First-principles data

Calculations on the interface between zirconium(0001) and magnesium fluoride (101) with r2SCAN+rVV10 yield a spacing of 2.34 Å.

Calculations on the interface between titanium aluminide (101) and polar orthorhombic hafnia-type hafnium oxide (100) with r2SCAN+rVV10 yield a spacing of 1.43 Å.

With r2SCAN+rVV10, we obtain for the interface between platinum(001) and corundum-type alumina(011̄2) a spacing of 2.05 Å.

Calculations on W(110) on LaPO4(010) (monazite structure) with r2SCAN+rVV10 yield a spacing of 2.18 Å.

Calculations on the interface between tungsten(110) and lithium fluoride (001) with r2SCAN+rVV10 yield a spacing of 2.49 Å.

Calculations on the interface between iridium(001) and tetragonal zirconia-type hafnium oxide (101) with r2SCAN+rVV10 yield a spacing of 1.38 Å.

With r2SCAN+rVV10, we obtain for V(110) on ZrO2(111) (baddeleyite structure) a spacing of 1.33 Å.

With r2SCAN+rVV10, we obtain for the interface between vanadium(110) and lanthanum aluminate (112̄0) a spacing of 1.41 Å.